monoclinic HfO2 [P21/c], Fe on Hf's site, net spin 4 μB at charge 0 and 5 μB at charge -1; DD-r²SCAN (remark: the spin is unsure); mass-weighted displacement ΔQ between the charge states (0/-1): 2.52 amu^½ Å; largest displacement of an atom between the charge states (0/-1): 0.18 Å